First-principles data

Calculations on a shorted capacitor of tetragonal (P4mm) BaTiO3 (001) on SrO-ended SrRuO3(001) and under TiN(001) (17 cation planes thick, ending in TiO2, cubic perovskite SrRuO3 and rock-salt TiN strained to fit the film, abrupt single-domain model, polarized away from the top interface, at the interface that the polarization points toward) with r²SCAN+rVV10 (remark: not checked against measurements; the top electrode is strained by up to 6.1%) yield an areal density of contacts from the film's Ti to the electrode's Sr of 25.4 per nm², a shortest length of contacts from the film's Ti to the electrode's Sr of 3.41 Å, a mean length of contacts from the film's Ti to the electrode's Sr of 3.41 Å, an areal density of contacts from the film's Ba to the electrode's Sr of 6.4 per nm², a shortest length of contacts from the film's Ba to the electrode's Sr of 3.99 Å and a mean length of contacts from the film's Ba to the electrode's Sr of 3.99 Å. With r²SCAN+rVV10, we obtain for a short-circuited asymmetric capacitor of tetragonal BaTiO<sub>3</sub> (001) (P4mm) on SrRuO<sub>3</sub>(001) with SrO termination, topped by Al(001) (17 cation planes thick, ending in TiO2, cubic perovskite SrRuO3 and fcc Al strained to fit the film, abrupt single-domain model, polarized away from the top interface, reached by spontaneous reversal from the opposite polarity, at the interface that the polarization points toward) (remark: not checked against measurements; an electrode reconstructed) an areal density of contacts from the film's Ti to the electrode's Sr of 25.4 per nm², a shortest length of contacts from the film's Ti to the electrode's Sr of 3.41 Å, a mean length of contacts from the film's Ti to the electrode's Sr of 3.41 Å, an areal density of contacts from the film's Ba to the electrode's Sr of 6.4 per nm², a shortest length of contacts from the film's Ba to the electrode's Sr of 4.01 Å and a mean length of contacts from the film's Ba to the electrode's Sr of 4.01 Å.